Calculated properties

- rhombohedral GeSb2Se2Te2 [#166]: DFT (PBEsol) formation energy -0.1 eV/atom
- trigonal BaYCu2Ge2 [#164]: HSE06 hybrid DFT (remark: doubtful: it includes the strain energy of another functional's geometry) formation energy -0.6 eV/atom
- rhombohedral ZrOHI [#166]: rVV10 formation energy -1.8 eV/atom
- tetragonal AgPt2Ga [#139]: DFT (PBEsol) formation energy -0.3 eV/atom
- triclinic In2GaAlSb2As2 [#1]: PET-OMat-S+D3(BJ) (machine-learned potential) formation energy -0.1 eV/atom
- orthorhombic ZrSi2C3 [#44]: PET-OMat-S (machine-learned potential) formation energy -0.1 eV/atom
- orthorhombic Mo2WAl9 [#69]: PET-OMAD-S (machine-learned potential) formation energy -0.2 eV/atom
- monoclinic Ca2ZnIn3 [#8]: HSE06 hybrid DFT (remark: doubtful: it includes the strain energy of another functional's geometry) formation energy -0.4 eV/atom
- tetragonal Cd2SePo [#122]: r2SCAN meta-GGA formation energy -0.5 eV/atom
- trigonal Sn2GeSi5 [#156]: DFT-LDA formation energy 0.1 eV/atom
- trigonal HfZr2S6 [#162]: rVV10 formation energy -1.7 eV/atom
- trigonal SnGeC4 [#156]: HSE06 hybrid DFT formation energy 1.1 eV/atom
- tetragonal MgCu2GeO4 [#82]: RPA@r2SCAN formation energy -1.6 eV/atom
- cubic Nb6IrPt [#200]: vdW-DF-cx formation energy -0.4 eV/atom
- rhombohedral LiMgBi [#166]: PET-OMat-S (machine-learned potential) formation energy -0.4 eV/atom
- TlInS2-II: r2SCAN meta-GGA formation energy -0.7 eV/atom
- hexagonal Ti6AgTe2 [#189]: SG4 formation energy -0.3 eV/atom
- tetragonal Sr2Ca2Ru4SiGe3 [#107]: PET-OMAD-S (machine-learned potential) formation energy -0.6 eV/atom
- cubic NbCd3 [#221]: DFT-LDA formation energy 0.1 eV/atom
- monoclinic ZrTaGe2Si2 [#12]: r2SCAN meta-GGA formation energy -0.2 eV/atom
- Pd4AgAl5 [P4/mmm]: OFR2 formation energy -0.7 eV/atom
- tetragonal Sc3RhIn2 [#123]: DFT (PBEsol) formation energy -0.7 eV/atom
- orthorhombic CoNiSi2 [#26]: MACE-MPA-0 (machine-learned potential) formation energy -0.5 eV/atom
- TaVMoRh [F-43m]: SCAN formation energy -0.3 eV/atom
- tetragonal Ni2CuSi [#139]: PET-OMat-S (machine-learned potential) formation energy -0.3 eV/atom
- Ti6Ge2Si [P-62m]: HSE06 hybrid DFT (remark: doubtful: it includes the strain energy of another functional's geometry) formation energy -0.7 eV/atom
- Ba10InGa [I4/mmm]: DFT (PBEsol) formation energy -0.1 eV/atom
- monoclinic AgAlSe2O8 [#12]: r2SCAN meta-GGA formation energy -1.2 eV/atom
- trigonal CdBeZn2S4 [#156]: TM (remark: doubtful: the cell isn't fully relaxed) formation energy -0.7 eV/atom
- hexagonal La2PtCuGe2 [#187]: LAK formation energy -1.0 eV/atom
- monoclinic IrSiS [#14]: DFT-LDA (remark: doubtful: it includes the strain energy of another functional's geometry) formation energy -0.8 eV/atom
- hexagonal VWSe2Te2 [#187]: SOGGA (remark: doubtful: it includes the strain energy of another functional's geometry) formation energy -0.4 eV/atom